Calculated properties

Crystal & Space group & Method & Strongest infrared line [cm-1] & Strongest infrared line's intensity [km/mol] & Total infrared intensity [km/mol] & Highest polar longitudinal frequency [cm-1] \\
\hline
TlAgV2O6 & C2/c & DFT (r2SCAN) & 670 & 3530 & 8255 & 961 \\
Li8GeO6 & P63cm & DFT (r2SCAN) & 484 & 1645 & 6864 & 820 \\
Ba3Zn3(TeO6)(PO4)2 & P321 & DFT (r2SCAN) & 992 & 2397 & 13633 & 1099 \\
TiV2O4 & Fd-3m & PBEsol+U & 621 & 4993 & 5610 & 728 \\